Within HISS, the (100) surface of IrB in P4/nmm (8.5 Å film) (remark: doubtful) is found to have a N(E) within ~0.2 eV of E_F of 0.330 states/eV per atom. Within hybrid DFT (HSE06), Ag2AsS3 in Imm2 (remark: doubtful) is found to have a N(E) within ~0.2 eV of E_F of 0.097 states/eV per atom. The (001) face of WTa2C3 in I4/mmm (19.8 Å thick) was studied in DFT (r2SCAN), where its N(E) within ~0.2 eV of E_F equals 0.348 states/eV per atom. Within DFT (r2SCAN), the (10-10) face of Cu4BaAs2 in R-3m (4.8 Å thick) is found to have a N(E) within ~0.2 eV of E_F of 0.578 states/eV per atom. Within DFT (LDA), a freestanding sheet of NiFeSe4 in C2/m (1-layer slab) is found to have a N(E) within ~0.2 eV of E_F of 0.572 states/eV per atom, a spin polarization around the Fermi energy of -54.40 % and a maximum local spin moment of 1.494 Bohr magnetons. The (11-20) surface of BaAu3Si in R3m (13.5 Å film) was studied in HSE03 (remark: doubtful: the cells may differ in a second way, such as a distortion that only some of them made, so their differences needn't come from the stated change), where its N(E) within ~0.2 eV of E_F equals 0.379 states/eV per atom. Within DFT-PBEsol, ZnAg2Ca3 in Cmmm is found to have a N(E) within ~0.2 eV of E_F of 0.790 states/eV per atom, a Hill-averaged shear modulus G_H of 15.99 GPa, a Hill Young's modulus E_H of 42.39 GPa, a Voigt-Reuss-Hill Poisson ratio ν_VRH of 0.326, a speed of sound (longitudinal, polycrystalline) of 3.650 km/s and a polycrystalline transverse sound velocity of 1.856 km/s. Within r²SCAN+SOC, the (001) face of RhLaBN in P4/nmm (7.5 Å thick) is found to have a N(E) within ~0.2 eV of E_F of 0.299 states/eV per atom. In3Sb2 in P-3m1 was studied in vdW-DF-cx, where its N(E) within ~0.2 eV of E_F equals 0.356 states/eV per atom. The (001) face of PdYMg2 in Cmcm (8.2 Å thick) was studied in DFT (r2SCAN), where its N(E) within ~0.2 eV of E_F equals 0.610 states/eV per atom. Within DFT (r2SCAN), PdNi2Ge2 in Pm is found to have a N(E) within ~0.2 eV of E_F of 0.433 states/eV per atom. Within DFT (r2SCAN), the (101) face of Ga3PdIr2 in P4/mmm (8.4 Å thick) is found to have a N(E) within ~0.2 eV of E_F of 0.370 states/eV per atom.